With HSE, we obtain for LiGdAuIn in F-43m a computed minimum direct band gap of 0.43 eV and a computed Eg (with SOC) of 0.23 eV.
Calculations on As1 Br1 Cd3 Cl2 in Pm, No. 6 with r2SCAN+rVV10 yield a heat of formation of -0.82 eV per atom.
Calculations on In5 La1 Mg1 in P4/mmm, No. 123 with r²SCAN yield an interband contribution to ε2 at 0.5 eV of 110, an interband contribution to ε2 at 0.75 eV of 78, an interband contribution to ε2 at 1 eV of 54, an interband contribution to ε2 at 1.25 eV of 37, an interband contribution to ε2 at 1.5 eV of 26 and an interband contribution to ε2 at 2 eV of 16.
Calculations on La1 Mg6 Sn2 in P4/mmm, No. 123 with r²SCAN (remark: metallic, and in good metals electrons carry most of the heat) yield a bulk modulus divided by modulus of rigidity of 1.93, a longitudinal wave velocity of 4.56 km/s, a transverse sound velocity of 2.52 km/s, a Debye sound velocity vD of 2.81 km/s, a characteristic Debye temperature Θ of 287 K and a κL,min of 0.63 W/m-K.
With r²SCAN, we obtain for C2 F1 La2 in C2/c, No. 15 a density of electronic states at εF of 0.23 per eV per atom.
Calculations on Cl6 Ga1 Ti1 Tl2 in P-1, No. 2 with r2SCAN+U+rVV10 yield a conduction-band density-of-states effective mass of 1.7 m_0, an effective density of states at the conduction band edge at 300 K of 5.5e+19 per cm³, a separation between the lowest conduction band and the next one of the same spin of 0.03 eV, an absolute energy difference between the majority- and minority-spin conduction band edges of 0.64 eV, an effective mass (holes) of 4.1 m_0 and a density of states effective mass of holes of 3.6 m_0.
Calculations on Ca1 Nb10 O18 in Pc, No. 7 with r²SCAN yield an E(VB) − E(VB−1) of 0.07 eV.
With r²SCAN, we obtain for TiVMo3 in Cmcm a bare intraband plasma frequency ħω_p of 5.70 eV, a smallest principal value of unscreened ħω_p of 4.66 eV, a lowest bulk plasmon energy of 11.07 eV, a −ε1/ε2 at 633 nm of 0.15, a total solar absorptance of an opaque surface of 32 % and a visible light transmission (VLT) through a 10 nm film of 14 %.